Simulation summary

As1 Ga1, helium diffusing interstitially, neutral charge state by RPA+ on r²SCAN's orbitals -> migration barrier (in all three dimensions) 0.69 eV
Mg1 Na6 S4 (P63mc, no. 186), V(Na), on the 6c site with fractional coordinates (0.47, 0.53, 0.33) by r²SCAN with HSE06 band edges (remark: further charges may be stable) -> emission width at 300 K (electron capture at charge 0) 0.55 eV